- Cu2SeSO8 (Amm2, no. 38), (001) biaxial strain, ε = -2%: PBEsol unit-cell edge length a 6.350 angstrom, cell parameter along the b axis 5.277 angstrom, lattice parameter c 8.013 angstrom, density 4.529 g/cc, average nearest-neighbour interatomic distance 1.639 angstrom, min. Se–1NN distance 1.653 angstrom
- tetragonal Ru2Sr3O7, uniaxial strain ε = -2% along [100]: PBE (remark: doubtful) energy relative to the unstrained structure 5.020 meV atom⁻¹
- ZnRu2La (P63/mmc, no. 194): MACE-MPA-0 (machine-learned potential) ΔE_f -0.17 eV/atom
- rutile-type CoF2: r2SCAN0 magnetic moment per atom 0.00 μB per atom
- ZnNi4O5 (Immm, no. 71), (001) biaxial strain, ε = +3%: PBE atomic volume 9.9 A^3/atom
- BaCl2 (Pnma, no. 62), (001) biaxial strain, ε = -2.4%: HSE06@PBE calculated lowest direct band-gap energy E_dir 6.121 eV
- Sn2InAg (P-6m2, no. 187): PBEsol (remark: doubtful) electronic density of states near the Fermi level (within about 0.2 eV) 0.433 states/eV per atom
- PbLa2GeO6 (I4/m, no. 87): MACE-MPA-0 (machine-learned potential) ΔE_f -2.41 eV/atom
- ordered W0.5Mo0.5S1.5Se0.5 (P3m1, no. 156), (0001) biaxial strain, ε = -0.8%: PET-OMAD-S+D3(BJ) (machine-learned potential) atomic volume 16.7 A^3/atom
- ordered PbTi0.5Zr0.5O3 (I4mm, no. 107): PW91 (remark: doubtful: it includes the strain energy of another functional's geometry) ΔE_f -2.42 eV/atom
- MoCr2O9 (Cmmm, no. 65): PBE+rVV10L electronic density of states near the Fermi level (within about 0.4 eV) 0.361 states/eV per atom, spin polarization near E_F -15.26 %, largest single-site spin moment (m_max) 0.145 μ_B
- SnGeSbGaTe5 (P3m1): rVV10 ΔE_f -0.16 eV/atom
- InKOSe (Pmm2, no. 25), uniaxial strain ε = +2.4% along [100]: LDA atomic volume 25.0 A^3/atom
- ordered InSb0.75P0.25 (P-43m, no. 215): HSE03 calculated E_gap 0.00 eV
- In3Ag3Ni4 (P2/m, no. 10): MACE-MPA-0 (machine-learned potential) modulus of rigidity (Hill average) 22.50 GPa, Hill Young's modulus E_H 62.15 GPa
- MgO: PBE static dielectric constant 10.7; vs experiment: static permittivity 9.65 (periclase, at 1 MHz)
- Ge2BiSbTe5 (P1, no. 1), P1 ordering, 44% unlike pairs: LDA (remark: doubtful: it includes the strain energy of another functional's geometry) ΔE_f -0.05 eV/atom
- RuPtGeSi (P4mm, no. 99): PBEsol magnetic moment per atom 0.10 μB per atom
- RuZrC (P-62m, no. 189): r2SCAN+rVV10 electronic density of states near the Fermi level (within about 0.2 eV) 0.468 states/eV per atom
- Cs4HFI2 (Cmmm, no. 65): SevenNet-0 (machine-learned potential) atomic volume 47.4 A^3/atom
- HInO2 (Pmn21, no. 31), (001) biaxial strain, ε = -1.2%: PBEsol (remark: doubtful) m_h* (harmonic average over directions) 1.803 m_0
- ordered Ge0.125Si0.875 (P-4m2, no. 115): SevenNet-0 (machine-learned potential) bulk modulus 88 GPa
- SnSi3CGe3 (Cm, no. 8): HSE06 calculated E_gap 0.00 eV
- W3Ti2 (C2/m, no. 12): PW91 electronic density of states near the Fermi level (within about 0.2 eV) 1.107 states/eV per atom